monoclinic Fr₃KPt₂BiSb₃(1 0 2) surface (No. 11); r2SCAN+rVV10; surface energy σ 0.29 J/m^2